## aluminum nitride (AlN), aluminum vacancy paired with silicon at the aluminum position, q = +1, S = 3/2, approximately C1 symmetry
DD-PBE0 on HSE06 geometries results
remark: the ground state is unsure
total aluminum spin population: 0.03 electrons
total nitrogen spin population: 2.98 electrons
total silicon spin population: 0.00 electrons